Relaxed structures from a DFT study of the etch step (*O)3Si(OCH3) + HCl(g) → (*O)3SiCl + CH3OH(g) (HCl replacing OCH3) on α-cristobalite SiO2(101) with 4.9 OCH3 per nm²

They can include metastable forms, forms that only their symmetry keeps from distorting, and reference structures, such as a clean host or a free molecule. Many lattices were held, and may come from another functional. Learned potentials proposed many of the starting structures, and made any amorphous part.

A slab (8 C, 1 Cl, 33 H, 64 O and 32 Si atoms), relaxed in r2SCAN+rVV10 with the first 40 atoms held:
138
Lattice="12.8567 0 0 -2.0524 12.6918 0 0 0 25" pbc="T T F"
H 7.08 2.814 6
H 3.353 5.987 6
H -0.375 9.16 6
H 8.755 12.333 6
H 1.73 0.184 6.474
H 10.859 3.357 6.474
H 7.132 6.53 6.474
H 3.405 9.703 6.474
O 5.86 1.102 7.332
O 2.133 4.275 7.332
O 11.262 7.448 7.332
O 7.535 10.621 7.332
Si 6.589 2.542 7.355
Si 2.862 5.715 7.355
Si -0.866 8.888 7.355
Si 8.264 12.061 7.355
Si 2.254 0.295 7.843
O 9.267 0.518 7.774
Si 11.383 3.467 7.843
O 5.539 3.691 7.774
Si 7.656 6.64 7.843
O 1.812 6.864 7.774
Si 3.929 9.813 7.843
O 10.941 10.037 7.774
O 0 2.816 7.898
O 9.129 5.989 7.898
O 5.402 9.162 7.898
O 1.675 12.335 7.898
Si 5.232 0.017 8.345
O 2.383 1.84 8.29
Si 1.505 3.19 8.345
O 11.512 5.013 8.29
Si 10.634 6.363 8.345
O 7.785 8.186 8.29
Si 6.907 9.536 8.345
O 4.058 11.358 8.29
O 7.806 2.577 8.414
O 4.078 5.75 8.414
O 0.351 8.923 8.414
O 9.481 12.096 8.414
Si 9.102 1.72 8.84
Si 5.376 4.892 8.84
Si 1.649 8.063 8.843
Si 10.781 11.237 8.849
O 10.409 2.672 8.87
O 6.681 5.847 8.868
O 2.953 9.02 8.868
O -0.774 12.196 8.868
O 5.254 0.654 9.835
O 1.545 3.82 9.835
O 10.667 6.989 9.835
O 6.947 10.174 9.831
O 8.877 1.114 10.318
O 5.166 4.278 10.314
O 1.451 7.443 10.318
O 10.605 10.64 10.339
Si 4.714 0.363 11.331
O 0.295 2.091 11.324
Si 1.025 3.536 11.337
O 9.428 5.259 11.349
Si 10.147 6.705 11.337
O 5.661 8.438 11.289
Si 6.406 9.868 11.319
O 1.922 11.619 11.298
O 11.002 0.585 11.798
Si 9.532 1.251 11.786
O 3.677 1.504 11.8
O 7.292 3.748 11.804
Si 5.825 4.424 11.781
O -0.024 4.679 11.777
O 3.576 6.923 11.834
Si 2.103 7.586 11.789
O 9.094 7.846 11.769
Si -1.638 10.779 11.831
O 5.352 11.007 11.763
O -0.161 10.135 11.922
O 9.669 2.791 12.247
O 5.988 5.978 12.195
O 2.247 9.144 12.194
Si 12.491 0.991 12.292
Si 8.78 4.143 12.311
Si 5.081 7.311 12.288
Si 1.369 10.494 12.317
O -1.529 12.332 12.276
O 5.952 0.399 12.376
O 2.248 3.577 12.39
O 11.382 6.77 12.375
O 7.625 9.917 12.376
O 8.58 0.456 12.824
O 4.861 3.678 12.829
Si -0.193 5.901 12.831
O 1.143 6.82 12.833
Si 8.914 9.058 12.831
O 10.239 9.992 12.843
Si 5.192 12.236 12.795
Si 3.552 2.732 12.858
O 12.455 1.63 13.782
O 8.761 4.739 13.815
O 5.138 7.905 13.795
O 1.521 11.09 13.812
H 2.231 0.568 14.227
O -0.477 5.404 14.34
O 8.619 8.545 14.333
O 4.929 11.72 14.324
O 3.445 2.266 14.389
H 10.795 0.777 14.71
H 0.556 3.644 14.726
H 9.664 6.785 14.736
H 5.989 9.96 14.658
H 7.233 3.701 14.799
H 2.599 9.588 14.772
C 11.865 0.944 14.88
C 8.29 3.963 14.92
H 6.42 6.732 14.934
C 5.388 7.094 14.944
C 2.603 1.28 14.969
H 8.874 3.043 15.026
H 1.475 5.14 15.039
H 4.704 6.239 14.985
C 1.822 10.332 14.98
C 5.93 10.977 15.049
H 6.906 11.463 14.965
C 0.487 4.671 15.095
C 9.577 7.812 15.103
H 10.562 8.29 15.063
H 10.302 12.669 15.051
H 6.39 0.158 15.413
H 0.924 9.825 15.35
H 1.754 1.766 15.459
H 3.191 0.738 15.713
H 2.185 11.025 15.74
H 11.985 1.567 15.768
H 8.409 4.566 15.822
H 5.232 7.717 15.827
H 0.156 4.663 16.135
H 9.228 7.801 16.137
H 5.621 10.962 16.095
Cl 6.098 0.968 16.416

A slab (8 C, 1 Cl, 33 H, 64 O and 32 Si atoms), relaxed in r2SCAN+rVV10 with the first 40 atoms held:
138
Lattice="12.8567 0 0 -2.0524 12.6918 0 0 0 25" pbc="T T F"
H 7.08 2.814 6
H 3.353 5.987 6
H -0.375 9.16 6
H 8.755 12.333 6
H 1.73 0.184 6.474
H 10.859 3.357 6.474
H 7.132 6.53 6.474
H 3.405 9.703 6.474
O 5.86 1.102 7.332
O 2.133 4.275 7.332
O 11.262 7.448 7.332
O 7.535 10.621 7.332
Si 6.589 2.542 7.355
Si 2.862 5.715 7.355
Si -0.866 8.888 7.355
Si 8.264 12.061 7.355
Si 2.254 0.295 7.843
O 9.267 0.518 7.774
Si 11.383 3.467 7.843
O 5.539 3.691 7.774
Si 7.656 6.64 7.843
O 1.812 6.864 7.774
Si 3.929 9.813 7.843
O 10.941 10.037 7.774
O 0 2.816 7.898
O 9.129 5.989 7.898
O 5.402 9.162 7.898
O 1.675 12.335 7.898
Si 5.232 0.017 8.345
O 2.383 1.84 8.29
Si 1.505 3.19 8.345
O 11.512 5.013 8.29
Si 10.634 6.363 8.345
O 7.785 8.186 8.29
Si 6.907 9.536 8.345
O 4.058 11.358 8.29
O 7.806 2.577 8.414
O 4.078 5.75 8.414
O 0.351 8.923 8.414
O 9.481 12.096 8.414
Si 9.105 1.723 8.827
Si 5.377 4.888 8.839
Si 1.651 8.062 8.846
Si 10.774 11.238 8.838
O 10.41 2.676 8.866
O 6.678 5.848 8.867
O 2.95 9.025 8.87
O -0.772 12.187 8.871
O 1.555 3.801 9.843
O 10.687 7.001 9.828
O 6.89 10.182 9.845
O 5.296 0.614 9.856
O 8.884 1.089 10.278
O 5.188 4.229 10.297
O 1.484 7.434 10.324
O 10.53 10.628 10.312
O 0.431 1.979 11.337
O 9.491 5.179 11.252
Si 10.193 6.629 11.319
Si 4.854 0.329 11.385
Si 1.092 3.453 11.351
O 5.74 8.44 11.363
Si 6.482 9.878 11.389
O 2.097 11.56 11.408
O -0.126 10.095 11.647
O 11.072 0.535 11.667
Si 9.589 1.188 11.719
Si 5.9 4.372 11.741
O 3.771 1.438 11.846
O 7.366 3.696 11.751
O 0 4.534 11.84
O 3.639 6.935 11.838
Si 2.139 7.528 11.8
O 9.12 7.713 11.826
Si -1.62 10.703 11.756
O 6.066 5.934 12.1
O 5.497 10.952 12.065
O 9.769 2.733 12.174
Si 8.867 4.067 12.24
Si 1.33 10.433 12.249
Si 12.528 0.901 12.259
O 11.447 6.682 12.338
Si 5.166 7.258 12.288
O 2.186 9.07 12.29
O 7.799 9.889 12.324
O -1.51 12.224 12.295
O 6.076 0.413 12.44
O 2.339 3.529 12.376
O 8.669 0.41 12.746
O 4.952 3.644 12.822
Si -0.154 5.804 12.831
O 1.208 6.685 12.814
Si 9.009 8.972 12.834
O 10.393 9.825 12.812
Si 3.646 2.699 12.859
Si 5.258 12.229 13.064
O 8.886 4.67 13.746
O 12.429 1.525 13.755
O 5.26 7.695 13.842
O 1.161 11.029 13.772
O 3.782 11.01 13.868
H 2.905 11.426 13.977
H 2.21 0.643 14.184
O 3.529 2.257 14.407
O -0.467 5.369 14.358
O 8.706 8.523 14.356
H 10.7 0.7 14.595
H -0.68 10.529 14.603
H 0.43 3.534 14.737
H 6.686 6.464 14.725
H 9.73 6.741 14.715
H 0.57 9.264 14.732
C 11.767 0.825 14.808
H 3.248 9.25 14.801
C 0.387 10.345 14.762
C 2.625 1.305 14.95
H 8.455 2.956 14.874
C 9.086 3.851 14.899
C 5.667 6.824 14.894
H 4.952 9.714 14.937
H 10.137 3.55 14.966
H 4.991 5.966 14.981
C 3.932 10.085 14.961
H 10.163 12.528 14.966
C 0.441 4.563 15.108
H 1.463 4.956 15.051
C 9.63 7.751 15.123
H 10.619 8.225 15.142
Cl 5.628 12.542 15.133
H 1.804 1.818 15.457
H 3.171 0.698 15.678
H 11.879 1.414 15.721
H 0.676 10.73 15.741
H 8.826 4.446 15.777
H 5.64 7.396 15.824
H 3.74 10.588 15.911
H 9.245 7.695 16.143
H 0.115 4.578 16.15

A slab (8 C, 1 Cl, 33 H, 64 O and 32 Si atoms), relaxed in r2SCAN+rVV10 with the first 40 atoms held:
138
Lattice="12.8567 0 0 -2.0524 12.6918 0 0 0 25" pbc="T T F"
H 7.08 2.814 6
H 3.353 5.987 6
H -0.375 9.16 6
H 8.755 12.333 6
H 1.73 0.184 6.474
H 10.859 3.357 6.474
H 7.132 6.53 6.474
H 3.405 9.703 6.474
O 5.86 1.102 7.332
O 2.133 4.275 7.332
O 11.262 7.448 7.332
O 7.535 10.621 7.332
Si 6.589 2.542 7.355
Si 2.862 5.715 7.355
Si -0.866 8.888 7.355
Si 8.264 12.061 7.355
Si 2.254 0.295 7.843
O 9.267 0.518 7.774
Si 11.383 3.467 7.843
O 5.539 3.691 7.774
Si 7.656 6.64 7.843
O 1.812 6.864 7.774
Si 3.929 9.813 7.843
O 10.941 10.037 7.774
O 0 2.816 7.898
O 9.129 5.989 7.898
O 5.402 9.162 7.898
O 1.675 12.335 7.898
Si 5.232 0.017 8.345
O 2.383 1.84 8.29
Si 1.505 3.19 8.345
O 11.512 5.013 8.29
Si 10.634 6.363 8.345
O 7.785 8.186 8.29
Si 6.907 9.536 8.345
O 4.058 11.358 8.29
O 7.806 2.577 8.414
O 4.078 5.75 8.414
O 0.351 8.923 8.414
O 9.481 12.096 8.414
Si 9.103 1.72 8.84
Si 5.377 4.892 8.84
Si 1.651 8.064 8.847
Si 10.779 11.239 8.843
O 10.409 2.671 8.869
O 6.68 5.849 8.866
O 2.953 9.023 8.867
O -0.772 12.192 8.869
O 5.239 0.635 9.844
O 1.551 3.822 9.834
O 10.674 7.006 9.826
O 6.948 10.161 9.835
O 8.885 1.117 10.322
O 5.185 4.272 10.315
O 1.464 7.456 10.328
O 10.565 10.65 10.329
O 0.307 2.081 11.31
Si 1.021 3.534 11.332
O 9.358 5.288 11.271
Si 10.117 6.715 11.312
O 5.612 8.488 11.334
Si 6.401 9.894 11.329
Si 4.741 0.383 11.361
O 1.987 11.625 11.427
O 9.081 7.873 11.741
O 5.382 11.084 11.729
O 11.013 0.597 11.805
Si 9.551 1.278 11.783
O 3.701 1.529 11.814
Si 5.83 4.449 11.785
O -0.047 4.663 11.761
Si 2.076 7.598 11.82
O -0.176 10.127 11.831
Si -1.652 10.779 11.805
O 7.291 3.765 11.859
O 3.555 6.95 11.898
O 9.702 2.829 12.202
O 5.996 6.015 12.153
Si 12.507 0.992 12.292
Si 8.799 4.169 12.288
Si 5.07 7.327 12.318
O 2.206 9.148 12.251
O -1.522 12.325 12.274
O 6.005 0.471 12.372
O 2.234 3.58 12.396
O 11.332 6.732 12.373
O 7.617 9.929 12.39
Si 1.316 10.492 12.356
O 4.844 3.734 12.834
Si -0.229 5.879 12.821
O 1.092 6.81 12.823
Si 8.911 9.068 12.824
O 10.242 9.996 12.836
Si 5.23 12.283 12.794
O 8.602 0.518 12.851
Si 3.556 2.764 12.862
O 12.49 1.64 13.779
O 8.877 4.781 13.786
O 5.142 7.85 13.854
O 1.271 11.054 13.873
H 2.22 0.625 14.196
O -0.52 5.366 14.325
O 8.642 8.533 14.32
O 3.467 2.296 14.399
H 6.592 6.521 14.57
H -0.603 10.55 14.637
H 10.911 0.668 14.739
H 9.818 6.852 14.693
Cl 4.954 11.53 14.659
H 0.787 3.81 14.777
H 3.463 8.255 14.764
C 11.962 0.934 14.898
H 10.144 3.6 14.93
C 9.121 3.987 14.946
C 5.787 7.162 14.937
C 0.461 10.436 14.875
C 2.638 1.288 14.959
H 8.413 3.154 15.014
H 0.709 9.375 14.978
H 12.535 0.019 15.09
C 9.625 7.848 15.098
H 10.565 8.411 15.125
C 0.495 4.795 15.154
H 1.373 5.448 15.201
O 2.768 8.141 15.43
H 1.822 1.755 15.517
H 5.046 6.565 15.476
H 3.248 0.688 15.638
H 6.213 7.918 15.597
H 12.034 1.588 15.769
H 8.996 4.631 15.819
H 0.664 10.939 15.823
H 9.236 7.759 16.114
H 0.076 4.687 16.156
H 3.016 10.038 16.278
C 3.09 8.973 16.532
H 4.1 8.778 16.916
H 2.374 8.753 17.327

A slab (8 C, 1 Cl, 33 H, 64 O and 32 Si atoms), relaxed in r2SCAN+rVV10 with the first 40 atoms held:
138
Lattice="12.8567 0 0 -2.0524 12.6918 0 0 0 25" pbc="T T F"
H 7.08 2.814 6
H 3.353 5.987 6
H -0.375 9.16 6
H 8.755 12.333 6
H 1.73 0.184 6.474
H 10.859 3.357 6.474
H 7.132 6.53 6.474
H 3.405 9.703 6.474
O 5.86 1.102 7.332
O 2.133 4.275 7.332
O 11.262 7.448 7.332
O 7.535 10.621 7.332
Si 6.589 2.542 7.355
Si 2.862 5.715 7.355
Si -0.866 8.888 7.355
Si 8.264 12.061 7.355
Si 2.254 0.295 7.843
O 9.267 0.518 7.774
Si 11.383 3.467 7.843
O 5.539 3.691 7.774
Si 7.656 6.64 7.843
O 1.812 6.864 7.774
Si 3.929 9.813 7.843
O 10.941 10.037 7.774
O 0 2.816 7.898
O 9.129 5.989 7.898
O 5.402 9.162 7.898
O 1.675 12.335 7.898
Si 5.232 0.017 8.345
O 2.383 1.84 8.29
Si 1.505 3.19 8.345
O 11.512 5.013 8.29
Si 10.634 6.363 8.345
O 7.785 8.186 8.29
Si 6.907 9.536 8.345
O 4.058 11.358 8.29
O 7.806 2.577 8.414
O 4.078 5.75 8.414
O 0.351 8.923 8.414
O 9.481 12.096 8.414
Si 9.104 1.72 8.839
Si 5.377 4.891 8.843
Si 1.651 8.065 8.848
Si 10.777 11.238 8.844
O 10.409 2.673 8.867
O 6.679 5.848 8.867
O 2.954 9.022 8.867
O -0.772 12.19 8.869
O 5.272 0.645 9.838
O 1.54 3.822 9.832
O 10.678 7.006 9.826
O 6.931 10.164 9.838
O 8.899 1.114 10.319
O 5.176 4.266 10.316
O 1.463 7.472 10.337
O 10.551 10.641 10.325
Si 4.728 0.356 11.33
O 0.293 2.087 11.326
Si 1.009 3.536 11.33
O 9.358 5.292 11.272
Si 10.117 6.718 11.311
O 5.631 8.453 11.317
Si 6.396 9.874 11.333
O 1.949 11.604 11.303
O 9.08 7.875 11.736
O 11.009 0.6 11.839
Si 9.551 1.285 11.786
O 3.689 1.504 11.774
O 7.293 3.752 11.847
Si 5.822 4.414 11.79
O -0.043 4.679 11.759
Si 2.073 7.61 11.83
O -0.2 10.11 11.828
Si -1.673 10.776 11.804
O 5.355 11.032 11.777
O 3.549 6.962 11.909
O 9.707 2.837 12.198
O 5.959 5.972 12.191
Si 12.51 0.989 12.316
Si 8.797 4.172 12.287
Si 5.075 7.317 12.322
O 2.184 9.163 12.279
Si 1.294 10.516 12.293
O -1.526 12.32 12.257
O 5.945 0.383 12.401
O 2.24 3.592 12.374
O 11.333 6.742 12.375
O 7.614 9.921 12.39
O 8.565 0.54 12.826
Si 3.522 2.726 12.83
O 4.857 3.646 12.83
Si -0.233 5.886 12.826
O 1.092 6.823 12.84
Si 8.904 9.059 12.83
O 10.231 9.993 12.846
Si 5.227 12.265 12.811
O 12.526 1.621 13.804
O 8.862 4.789 13.781
O 5.19 7.883 13.833
O 1.298 11.186 13.771
H 3.926 10.096 14.136
O 3.243 2.231 14.34
O -0.523 5.367 14.326
O 8.631 8.509 14.32
O 5.157 11.772 14.363
H 0.614 3.669 14.743
H 9.828 6.85 14.726
H -0.403 10.434 14.713
H 4.36 0.544 14.807
H 6.577 6.663 14.79
H 10.931 0.776 14.856
C 12.014 0.918 14.937
H 8.304 3.137 14.946
C 9.008 3.975 14.947
C 0.67 10.57 14.89
C 4.297 10.765 14.913
H 10.029 3.585 15.008
C 5.584 7.092 14.953
H 10.447 12.633 15.044
C 4.223 1.576 15.143
H 5.185 2.099 15.104
C 0.453 4.683 15.117
H 1.406 5.223 15.116
H 4.863 6.289 15.14
C 9.618 7.849 15.115
H 10.549 8.426 15.141
H 1.121 9.595 15.109
H 3.459 11.246 15.421
H 4.884 10.185 15.627
H 5.875 12.65 15.563
H 12.224 1.519 15.824
H 8.809 4.603 15.817
H 5.621 7.749 15.823
H 0.801 11.227 15.752
H 0.071 4.639 16.139
H 9.223 7.77 16.129
H 3.862 1.577 16.173
Cl 8.398 0.617 16.613

A slab (8 C, 1 Cl, 33 H, 64 O and 32 Si atoms), relaxed in r2SCAN+rVV10 with the first 40 atoms held:
138
Lattice="12.8567 0 0 -2.0524 12.6918 0 0 0 25" pbc="T T F"
H 7.08 2.814 6
H 3.353 5.987 6
H -0.375 9.16 6
H 8.755 12.333 6
H 1.73 0.184 6.474
H 10.859 3.357 6.474
H 7.132 6.53 6.474
H 3.405 9.703 6.474
O 5.86 1.102 7.332
O 2.133 4.275 7.332
O 11.262 7.448 7.332
O 7.535 10.621 7.332
Si 6.589 2.542 7.355
Si 2.862 5.715 7.355
Si -0.866 8.888 7.355
Si 8.264 12.061 7.355
Si 2.254 0.295 7.843
O 9.267 0.518 7.774
Si 11.383 3.467 7.843
O 5.539 3.691 7.774
Si 7.656 6.64 7.843
O 1.812 6.864 7.774
Si 3.929 9.813 7.843
O 10.941 10.037 7.774
O 0 2.816 7.898
O 9.129 5.989 7.898
O 5.402 9.162 7.898
O 1.675 12.335 7.898
Si 5.232 0.017 8.345
O 2.383 1.84 8.29
Si 1.505 3.19 8.345
O 11.512 5.013 8.29
Si 10.634 6.363 8.345
O 7.785 8.186 8.29
Si 6.907 9.536 8.345
O 4.058 11.358 8.29
O 7.806 2.577 8.414
O 4.078 5.75 8.414
O 0.351 8.923 8.414
O 9.481 12.096 8.414
Si 9.102 1.72 8.841
Si 5.375 4.892 8.839
Si 1.65 8.063 8.843
Si 10.781 11.237 8.848
O 10.409 2.671 8.869
O 6.681 5.846 8.868
O 2.953 9.021 8.867
O -0.774 12.196 8.867
O 5.256 0.657 9.834
O 1.543 3.819 9.836
O 10.665 6.987 9.836
O 6.947 10.178 9.829
O 8.878 1.116 10.32
O 5.16 4.278 10.312
O 1.457 7.444 10.32
O 10.607 10.637 10.337
Si 4.714 0.372 11.329
O 0.29 2.106 11.342
Si 1.028 3.546 11.342
Si 10.153 6.712 11.341
O 5.664 8.443 11.287
Si 6.407 9.874 11.317
O 1.916 11.631 11.297
O 9.442 5.263 11.372
O 11.003 0.588 11.799
Si 9.532 1.253 11.789
O 3.681 1.517 11.796
O 7.295 3.75 11.784
Si 5.828 4.427 11.773
O -0.014 4.697 11.779
O 3.581 6.93 11.841
Si 2.111 7.596 11.79
O 9.097 7.854 11.768
Si -1.635 10.783 11.828
O 5.351 11.011 11.762
O -0.159 10.136 11.922
O 5.995 5.981 12.185
O 2.255 9.156 12.184
Si 12.49 0.993 12.298
O 9.667 2.792 12.254
Si 8.776 4.143 12.317
Si 5.09 7.315 12.286
Si 1.371 10.502 12.314
O -1.524 12.337 12.265
O 5.952 0.405 12.374
O 2.254 3.589 12.391
O 11.393 6.791 12.372
O 7.626 9.924 12.375
O 8.58 0.456 12.827
O 4.869 3.686 12.83
Si -0.186 5.919 12.833
O 1.15 6.838 12.84
Si 8.916 9.065 12.829
O 10.24 10 12.843
Si 5.19 12.24 12.795
Si 3.558 2.742 12.858
O 12.45 1.611 13.797
O 8.719 4.729 13.824
O 5.159 7.904 13.795
O 1.523 11.096 13.809
H 2.253 0.568 14.217
O -0.48 5.425 14.341
O 8.622 8.551 14.332
O 4.921 11.721 14.322
O 3.453 2.274 14.389
H 5.991 9.964 14.645
H 10.807 0.708 14.711
H 7.094 3.731 14.691
H 9.67 6.791 14.728
H 0.555 3.671 14.751
H 2.674 9.668 14.794
C 11.874 0.891 14.883
C 8.143 3.972 14.893
H 6.428 6.68 14.896
C 5.413 7.085 14.937
C 2.614 1.281 14.963
H 4.695 6.259 15.002
C 1.817 10.326 14.971
H 6.886 11.469 15
H 10.329 12.622 15.031
H 8.696 3.041 15.054
C 0.47 4.698 15.118
H 1.456 5.174 15.086
C 9.584 7.817 15.097
H 10.567 8.297 15.057
C 5.913 10.973 15.052
H 0.952 9.721 15.265
H 6.376 0.148 15.421
H 1.759 1.76 15.448
H 3.201 0.742 15.709
H 11.986 1.497 15.784
H 8.203 4.58 15.797
H 5.312 7.713 15.824
H 2.062 11.021 15.776
H 0.114 4.687 16.149
H 9.237 7.803 16.132
H 5.582 10.935 16.091
Cl 6.088 0.941 16.439

A slab (8 C, 1 Cl, 33 H, 64 O and 32 Si atoms), relaxed in r2SCAN+rVV10 with the first 40 atoms held:
138
Lattice="12.8567 0 0 -2.0524 12.6918 0 0 0 25" pbc="T T F"
H 7.08 2.814 6
H 3.353 5.987 6
H -0.375 9.16 6
H 8.755 12.333 6
H 1.73 0.184 6.474
H 10.859 3.357 6.474
H 7.132 6.53 6.474
H 3.405 9.703 6.474
O 5.86 1.102 7.332
O 2.133 4.275 7.332
O 11.262 7.448 7.332
O 7.535 10.621 7.332
Si 6.589 2.542 7.355
Si 2.862 5.715 7.355
Si -0.866 8.888 7.355
Si 8.264 12.061 7.355
Si 2.254 0.295 7.843
O 9.267 0.518 7.774
Si 11.383 3.467 7.843
O 5.539 3.691 7.774
Si 7.656 6.64 7.843
O 1.812 6.864 7.774
Si 3.929 9.813 7.843
O 10.941 10.037 7.774
O 0 2.816 7.898
O 9.129 5.989 7.898
O 5.402 9.162 7.898
O 1.675 12.335 7.898
Si 5.232 0.017 8.345
O 2.383 1.84 8.29
Si 1.505 3.19 8.345
O 11.512 5.013 8.29
Si 10.634 6.363 8.345
O 7.785 8.186 8.29
Si 6.907 9.536 8.345
O 4.058 11.358 8.29
O 7.806 2.577 8.414
O 4.078 5.75 8.414
O 0.351 8.923 8.414
O 9.481 12.096 8.414
Si 9.102 1.72 8.841
Si 5.376 4.892 8.84
Si 1.65 8.063 8.843
Si 10.781 11.237 8.848
O 10.409 2.671 8.87
O 6.681 5.847 8.867
O 2.953 9.021 8.867
O -0.774 12.196 8.867
O 5.254 0.655 9.835
O 1.543 3.818 9.836
O 10.668 6.992 9.833
O 6.946 10.177 9.83
O 8.879 1.117 10.32
O 5.167 4.278 10.314
O 1.454 7.443 10.319
O 10.607 10.636 10.336
Si 4.714 0.372 11.331
O 0.292 2.102 11.341
Si 1.027 3.544 11.341
O 9.437 5.262 11.348
Si 10.15 6.71 11.336
O 5.658 8.445 11.288
Si 6.406 9.874 11.318
O 1.917 11.63 11.307
O 11.004 0.588 11.8
Si 9.533 1.255 11.789
O 3.681 1.517 11.797
O 7.296 3.754 11.802
Si 5.829 4.43 11.779
O -0.018 4.692 11.777
O 3.578 6.926 11.84
Si 2.107 7.592 11.79
O 9.094 7.851 11.766
Si -1.635 10.78 11.827
O 5.353 11.014 11.764
O -0.159 10.134 11.922
O 5.993 5.985 12.189
O 2.254 9.152 12.185
Si 12.492 0.991 12.298
O 9.671 2.794 12.25
Si 8.784 4.148 12.311
Si 5.085 7.316 12.287
Si 1.37 10.497 12.32
O -1.525 12.334 12.265
O 5.954 0.41 12.373
O 2.253 3.589 12.391
O 11.386 6.782 12.373
O 7.625 9.92 12.376
O 8.582 0.46 12.828
O 4.865 3.689 12.831
Si -0.191 5.913 12.831
O 1.144 6.834 12.838
Si 8.915 9.062 12.828
O 10.24 9.996 12.841
Si 5.191 12.244 12.795
Si 3.557 2.743 12.858
O 12.457 1.608 13.797
O 8.762 4.751 13.813
O 5.147 7.908 13.795
O 1.516 11.081 13.82
H 2.245 0.573 14.221
O -0.481 5.415 14.339
O 8.625 8.548 14.331
O 4.918 11.729 14.323
O 3.453 2.275 14.389
H 5.966 9.959 14.648
H 10.821 0.716 14.73
H 0.54 3.647 14.73
H 9.686 6.8 14.741
H 7.178 3.809 14.802
H 2.723 9.676 14.774
C 11.893 0.884 14.886
C 8.252 3.996 14.913
H 6.414 6.709 14.922
C 5.39 7.093 14.942
C 2.625 1.275 14.967
H 8.769 3.034 15.004
H 4.688 6.253 14.99
H 10.579 8.314 15.042
C 1.857 10.315 14.973
H 6.882 11.454 14.996
H 10.339 12.607 15.016
C 0.469 4.673 15.103
H 1.46 5.139 15.065
C 9.598 7.829 15.097
C 5.902 10.97 15.053
H 1.013 9.693 15.289
H 6.4 0.181 15.42
H 1.782 1.749 15.478
H 3.227 0.724 15.693
H 12.027 1.479 15.791
H 8.423 4.576 15.822
H 5.257 7.718 15.826
H 2.107 11.016 15.772
H 0.123 4.66 16.138
H 9.261 7.828 16.136
H 5.574 10.939 16.093
Cl 6.131 0.994 16.427

A slab (8 C, 1 Cl, 33 H, 64 O and 32 Si atoms), relaxed in r2SCAN+rVV10 with the first 40 atoms held:
138
Lattice="12.8567 0 0 -2.0524 12.6918 0 0 0 25" pbc="T T F"
H 7.08 2.814 6
H 3.353 5.987 6
H -0.375 9.16 6
H 8.755 12.333 6
H 1.73 0.184 6.474
H 10.859 3.357 6.474
H 7.132 6.53 6.474
H 3.405 9.703 6.474
O 5.86 1.102 7.332
O 2.133 4.275 7.332
O 11.262 7.448 7.332
O 7.535 10.621 7.332
Si 6.589 2.542 7.355
Si 2.862 5.715 7.355
Si -0.866 8.888 7.355
Si 8.264 12.061 7.355
Si 2.254 0.295 7.843
O 9.267 0.518 7.774
Si 11.383 3.467 7.843
O 5.539 3.691 7.774
Si 7.656 6.64 7.843
O 1.812 6.864 7.774
Si 3.929 9.813 7.843
O 10.941 10.037 7.774
O 0 2.816 7.898
O 9.129 5.989 7.898
O 5.402 9.162 7.898
O 1.675 12.335 7.898
Si 5.232 0.017 8.345
O 2.383 1.84 8.29
Si 1.505 3.19 8.345
O 11.512 5.013 8.29
Si 10.634 6.363 8.345
O 7.785 8.186 8.29
Si 6.907 9.536 8.345
O 4.058 11.358 8.29
O 7.806 2.577 8.414
O 4.078 5.75 8.414
O 0.351 8.923 8.414
O 9.481 12.096 8.414
Si 9.102 1.72 8.84
Si 5.376 4.892 8.84
Si 1.65 8.063 8.843
Si 10.781 11.237 8.848
O 10.409 2.671 8.87
O 6.681 5.847 8.868
O 2.953 9.021 8.868
O -0.774 12.196 8.868
O 5.258 0.655 9.835
O 1.543 3.817 9.836
O 10.667 6.989 9.835
O 6.947 10.177 9.829
O 8.874 1.116 10.319
O 5.164 4.279 10.314
O 1.454 7.445 10.32
O 10.604 10.638 10.337
Si 4.715 0.364 11.328
O 0.288 2.094 11.333
Si 1.024 3.536 11.34
Si 10.149 6.704 11.338
O 5.663 8.439 11.283
Si 6.406 9.869 11.316
O 1.921 11.621 11.291
O 9.436 5.255 11.351
O 10.998 0.583 11.797
Si 9.527 1.25 11.787
O 3.679 1.507 11.794
O 7.291 3.75 11.801
Si 5.825 4.426 11.779
O -0.022 4.683 11.778
O 3.577 6.93 11.844
Si 2.104 7.591 11.793
O 9.093 7.843 11.77
Si -1.639 10.778 11.829
O 5.351 11.006 11.762
O -0.162 10.134 11.92
O 5.987 5.98 12.194
O 2.244 9.149 12.198
Si 12.485 0.988 12.295
O 9.665 2.789 12.252
Si 8.779 4.143 12.311
Si 5.085 7.316 12.287
Si 1.368 10.501 12.313
O -1.532 12.331 12.273
O 5.949 0.397 12.378
O 2.248 3.576 12.391
O 11.385 6.775 12.375
O 7.626 9.917 12.373
O 8.577 0.454 12.826
O 4.861 3.68 12.829
Si -0.192 5.904 12.832
O 1.144 6.824 12.836
Si 8.913 9.057 12.829
O 10.239 9.989 12.842
Si 5.189 12.234 12.797
Si 3.554 2.732 12.856
O 12.445 1.616 13.789
O 8.749 4.745 13.813
O 5.155 7.918 13.791
O 1.519 11.113 13.802
H 2.199 0.593 14.205
O -0.478 5.406 14.34
O 8.617 8.547 14.332
O 4.93 11.712 14.324
O 3.451 2.261 14.387
H 6.001 9.956 14.646
H 10.784 0.776 14.726
H 0.516 3.621 14.716
H 7.152 3.765 14.747
H 9.663 6.79 14.744
H 2.509 9.595 14.828
C 11.86 0.917 14.882
C 8.211 4 14.907
H 6.385 6.656 14.895
C 5.391 7.112 14.946
C 2.599 1.277 14.958
H 1.468 5.094 15.039
H 4.634 6.326 15.043
C 1.732 10.35 14.985
C 5.931 10.968 15.048
H 6.904 11.463 14.979
H 10.28 12.629 15.023
H 8.762 3.065 15.053
C 0.47 4.646 15.091
C 9.579 7.819 15.103
H 10.563 8.297 15.057
H 0.806 9.857 15.3
H 6.342 0.091 15.444
H 1.77 1.768 15.475
H 3.187 0.704 15.676
H 12.008 1.516 15.782
H 8.309 4.613 15.805
H 5.341 7.765 15.819
H 2.058 11.037 15.769
H 0.138 4.64 16.131
H 9.233 7.817 16.139
H 5.613 10.938 16.091
Cl 6.023 0.837 16.489
